DFT results

H segregated to the coincidence interface between Ru(0001) and N-terminated wurtzite AlN(000-1), one solute atom per 0.76 nm², matched at 4:3 surface cells, rotated by 30°, AlN strained by 0.5% and 0.5%
functional: DFT-r2SCAN
remark: not checked against measurements; an idealized interface, with no sites tried inside the AlN; includes a transfer of charge that parted faces wouldn't have
surface segregation energy of an interstitial solute from bulk Ru onto the AlN fracture surface (< 0 when bound): -2.75 eV

N at the symmetric [1-210] tilt grain boundary with (20-21) boundary plane in hcp Ru, one solute atom per 0.72 nm²
functional: DFT-r2SCAN
remark: not checked against measurements; the host has moments that may be an artifact
free surface segregation energy of an interstitial solute relative to bulk Ru, solute left in place on cleaving (< 0 when bound): -2.80 eV

interfacial O in the Ru(0001)/Ti-TiN(111) coincidence interface (Ti-terminated TiN), one solute atom per 1.01 nm², matched at 16:13 surface cells, rotated by 13.9°, TiN strained by 0.3% and 0.3%
functional: DFT-r2SCAN
remark: not checked against measurements; an idealized interface, with no sites tried inside the TiN; the conductor would break within itself first
fracture-surface segregation energy of an interstitial solute relative to bulk Ru, solute on the Ru side (negative if bound): -4.32 eV

B at the Ru(0001)/Ta-terminated WC-type TaN(0001) coincidence interface, one solute atom per 1.01 nm², matched at 16:13 surface cells, rotated by 13.9°, TaN strained by 2.2% and 2.2%
functional: DFT-r2SCAN
remark: not checked against measurements; an idealized interface, with no sites tried inside the TaN; the host has moments that may be an artifact; the conductor would break within itself first
surface segregation energy of an interstitial solute from bulk Ru onto the TaN fracture surface (< 0 when bound): -1.38 eV